{"compound": "KMgBe2F8", "space_group": "P-1, triclinic", "method": "r²SCAN", "distance between the nearest beryllium and fluorine atoms [Å]": 1.51, "distance between the nearest magnesium and fluorine atoms [Å]": 1.95, "distance between the nearest potassium and fluorine atoms [Å]": 2.66}
{"compound": "RbDy(SeO4)2", "space_group": "P-3", "method": "r²SCAN", "distance between the nearest selenium and oxygen atoms [Å]": 1.61, "distance between the nearest dysprosium and oxygen atoms [Å]": 2.24, "distance between the nearest rubidium and oxygen atoms [Å]": 3.19}
{"compound": "HgIn4I2Cl2", "space_group": "C2/m, monoclinic", "method": "r2SCAN+rVV10", "distance between the nearest indium and chlorine atoms [Å]": 2.83, "distance between the nearest mercury and indium atoms [Å]": 3.09, "distance between the nearest indium and iodine atoms [Å]": 3.21}
{"compound": "rhabdophane-type neodymium phosphate", "method": "r²SCAN", "distance between the nearest phosphorus and oxygen atoms [Å]": 1.54, "distance between the nearest neodymium and oxygen atoms [Å]": 2.42}
{"compound": "Li2NpSnSe4", "space_group": "P2/m, monoclinic", "method": "r²SCAN", "distance between the nearest neptunium and selenium atoms [Å]": 2.79, "distance between the nearest lithium and selenium atoms [Å]": 2.83, "distance between the nearest tin and selenium atoms [Å]": 2.95}
{"compound": "MgZrAgSn", "space_group": "Pmmm, orthorhombic", "method": "r²SCAN", "distance between the nearest magnesium and silver atoms [Å]": 2.97, "distance between the nearest zirconium and tin atoms [Å]": 2.97}
{"compound": "Tb3CuGeSe7", "space_group": "P63, hexagonal", "method": "r²SCAN", "distance between the nearest copper and selenium atoms [Å]": 2.34, "distance between the nearest germanium and selenium atoms [Å]": 2.34, "distance between the nearest terbium and selenium atoms [Å]": 2.86}
{"compound": "Li2MgPd4Si", "space_group": "R-3m", "method": "r²SCAN", "distance between the nearest palladium and silicon atoms [Å]": 2.45, "distance between the nearest lithium and palladium atoms [Å]": 2.53, "distance between the nearest magnesium and palladium atoms [Å]": 2.66}
{"compound": "Ba2Ca2BiSbO", "space_group": "I4mm, tetragonal", "method": "r2SCAN+rVV10", "distance between the nearest calcium and oxygen atoms [Å]": 2.45, "distance between the nearest barium and oxygen atoms [Å]": 2.87, "distance between the nearest calcium and antimony atoms [Å]": 3.31, "distance between the nearest calcium and bismuth atoms [Å]": 3.36}
{"compound": "Ti2AuAl", "space_group": "P4/mmm, tetragonal", "method": "r²SCAN", "distance between the nearest titanium and aluminum atoms [Å]": 2.84, "distance between the nearest titanium and gold atoms [Å]": 2.86}
{"compound": "TlAuSnTe2", "space_group": "P2/c", "method": "r2SCAN+rVV10", "distance between the nearest gold and tellurium atoms [Å]": 2.65, "distance between the nearest gold and tin atoms [Å]": 2.76, "distance between the nearest thallium and tellurium atoms [Å]": 3.38}
{"compound": "EuAt2", "space_group": "P-3m1", "method": "r2SCAN+rVV10", "distance between the nearest europium and astatine atoms [Å]": 3.33}
{"compound": "Ba3AuAs", "space_group": "C2/m, monoclinic", "method": "r2SCAN+rVV10", "distance between the nearest barium and arsenic atoms [Å]": 3.29, "distance between the nearest barium and gold atoms [Å]": 3.36}
{"compound": "RaLaCuS3", "space_group": "Cmcm, orthorhombic", "method": "r2SCAN+rVV10", "distance between the nearest copper and sulfur atoms [Å]": 2.34, "distance between the nearest lanthanum and sulfur atoms [Å]": 2.82, "distance between the nearest radium and sulfur atoms [Å]": 3.24}
{"compound": "In3Ga2Sn3", "space_group": "Immm, orthorhombic", "method": "r²SCAN", "distance between the nearest gallium and tin atoms [Å]": 3.04, "distance between the nearest indium and gallium atoms [Å]": 3.06, "distance between nearest indium atoms [Å]": 3.27, "distance between the nearest indium and tin atoms [Å]": 3.33}
{"compound": "SrLaPt4", "space_group": "F-43m, cubic", "method": "r²SCAN", "distance between nearest platinum atoms [Å]": 2.76, "distance between the nearest lanthanum and platinum atoms [Å]": 3.24, "distance between the nearest strontium and platinum atoms [Å]": 3.24}
{"compound": "Tl3CePu2S6", "space_group": "C2/m", "method": "r2SCAN+rVV10", "distance between the nearest plutonium and sulfur atoms [Å]": 2.80, "distance between the nearest cerium and sulfur atoms [Å]": 2.85, "distance between the nearest thallium and sulfur atoms [Å]": 3.21}
{"compound": "C16H10F4I2N6O2", "space_group": "P-1, triclinic", "method": "r2SCAN+rVV10", "distance between the nearest hydrogen and nitrogen atoms [Å]": 1.01, "distance between the nearest carbon and hydrogen atoms [Å]": 1.08, "distance between the nearest carbon and oxygen atoms [Å]": 1.24, "distance between the nearest carbon and nitrogen atoms [Å]": 1.33, "distance between the nearest carbon and fluorine atoms [Å]": 1.34, "distance between nearest carbon atoms [Å]": 1.39}
{"compound": "Ba2PbO3", "space_group": "P-1, triclinic", "method": "r²SCAN", "distance between the nearest lead and oxygen atoms [Å]": 2.17, "distance between the nearest barium and oxygen atoms [Å]": 2.49}
{"compound": "RbNiPaSe3", "space_group": "Cmcm", "method": "r2SCAN+rVV10", "distance between the nearest nickel and selenium atoms [Å]": 2.39, "distance between the nearest protactinium and selenium atoms [Å]": 2.76, "distance between the nearest rubidium and selenium atoms [Å]": 3.37}
{"compound": "Pd5Si3", "space_group": "C2/c, monoclinic", "method": "r²SCAN", "distance between the nearest palladium and silicon atoms [Å]": 2.42}
{"compound": "LiGaOS", "space_group": "Pmc21, orthorhombic", "method": "r²SCAN", "distance between the nearest gallium and oxygen atoms [Å]": 1.86, "distance between the nearest lithium and oxygen atoms [Å]": 2.07, "distance between the nearest gallium and sulfur atoms [Å]": 2.25}
{"compound": "Ce2NpO6", "space_group": "P-3m1, trigonal", "method": "r²SCAN", "distance between the nearest neptunium and oxygen atoms [Å]": 2.34, "distance between the nearest cerium and oxygen atoms [Å]": 2.35}
{"compound": "SrScF5", "space_group": "Immm, orthorhombic", "method": "r²SCAN", "distance between the nearest scandium and fluorine atoms [Å]": 1.98, "distance between the nearest strontium and fluorine atoms [Å]": 2.36}
{"compound": "FeNiB2", "space_group": "Amm2", "method": "r²SCAN", "distance between nearest boron atoms [Å]": 1.81, "distance between the nearest iron and boron atoms [Å]": 2.11, "distance between the nearest nickel and boron atoms [Å]": 2.11}
{"compound": "BaCu2MnCl8", "space_group": "C2/m, monoclinic", "method": "r2SCAN+U+rVV10", "distance between the nearest copper and chlorine atoms [Å]": 2.19, "distance between the nearest manganese and chlorine atoms [Å]": 2.44, "distance between the nearest barium and chlorine atoms [Å]": 3.06}
{"compound": "magnesium iodide (MgI2)", "space_group": "R-3m, rhombohedral", "method": "r2SCAN+rVV10", "distance between the nearest magnesium and iodine atoms [Å]": 2.92}
{"compound": "ScAuGe", "space_group": "P-62m, hexagonal", "method": "r²SCAN", "distance between the nearest gold and germanium atoms [Å]": 2.57, "distance between the nearest scandium and germanium atoms [Å]": 2.84}
{"compound": "CeCdBi2", "space_group": "I4/mmm, tetragonal", "method": "r2SCAN+rVV10", "distance between the nearest cadmium and bismuth atoms [Å]": 3.10, "distance between nearest bismuth atoms [Å]": 3.31, "distance between the nearest cerium and bismuth atoms [Å]": 3.34}
{"compound": "KTlAgBr6", "space_group": "C2, monoclinic", "method": "r2SCAN+rVV10", "distance between the nearest silver and bromine atoms [Å]": 2.61, "distance between the nearest thallium and bromine atoms [Å]": 2.65, "distance between the nearest potassium and bromine atoms [Å]": 3.22}
{"compound": "C12H20N2NiO12", "space_group": "P-1, triclinic", "method": "r2SCAN+U+rVV10", "distance between the nearest hydrogen and oxygen atoms [Å]": 0.98, "distance between the nearest nitrogen and hydrogen atoms [Å]": 1.03, "distance between the nearest hydrogen and carbon atoms [Å]": 1.08, "distance between the nearest carbon and oxygen atoms [Å]": 1.26, "distance between nearest carbon atoms [Å]": 1.37, "distance between the nearest nickel and oxygen atoms [Å]": 2.03}
{"compound": "La2MgZn3Ga4", "space_group": "P-4m2, tetragonal", "method": "r²SCAN", "distance between the nearest zinc and gallium atoms [Å]": 2.47, "distance between the nearest magnesium and gallium atoms [Å]": 2.66, "distance between the nearest lanthanum and zinc atoms [Å]": 3.28}